| formula | space group | method | enthalpy of formation [eV atom⁻¹] |
|---|---|---|---|
| AgAlSe<sub>2</sub> | Pmn2<sub>1</sub> | PET-OMat-S (machine-learned potential) | -0.5 |